DFT results

According to r²SCAN, LaY15Pt16P16 (space group Fmm2, No. 42) has a net magnetic moment μ of 0.00 μB/atom.
At the HSE level, CuCdAlTe3 (space group C2221, No. 20) shows a calculated minimum vertical gap between the valence and conduction bands of 1.91 eV and a calculated band gap including spin-orbit coupling of 1.67 eV.